Simulation summary

CoMnS2 (I-42d, tetragonal) was studied in HSE06, where its computed Eg^dir equals 2.72 eV.
Within r2SCAN, GeV4O10 (P42/mnm, tetragonal) is found to have a computed Eg^dir of 0.34 eV.
Li2WO4(IV) was studied in HSE06, where its computed Eg^dir equals 5.58 eV.
beta2-Na2ThF6 was studied in r2SCAN, where its computed Eg^dir equals 7.40 eV.